With vdW-DF2, we obtain for Ca$_2$Pd$_2$Ag (#12) a density of states within about 0.4 eV of the Fermi level of 0.348 states/eV per atom. With HSE06, we obtain for a neutral Ta vacancy in Hf$_2$Ta$_2$C$_3$N (#47) (32-atom host supercell) a density of states within about 0.4 eV of the Fermi level of 0.175 states/eV per atom. With r2SCAN, we obtain for a Cd substitutional on Tl in Li$_2$Tl (#63) (1 out of 12) a density of states within about 0.4 eV of the Fermi level of 0.280 states/eV per atom. Calculations on TaPdTe$_2$ (#14) with LDA (VWN) yield a density of states within about 0.4 eV of the Fermi level of 0.436 states/eV per atom.